Computed values

Formula  Symmetry  Case  Method  Result
rhombohedral CsLaS2  R-3m, rhombohedral  -  DFT (r2SCAN)  calculated band gap 2.84 eV
Zr2CuZn6  P6/mmm  on the lattice of Zr2AgZn6  hybrid DFT (HSE06)  density of states within about 0.2 eV of the Fermi level 0.518 states/eV per atom